Calculations on orthorhombic CsSmGeSe₄ [P2₁2₁2₁] (at the r2SCAN+rVV10 geometry) with DD-r2SCANH (remark: 4f levels left out) yield a computed E_gap of 3.12 eV. As measured, it has a band gap of 2.2 eV (orthorhombic).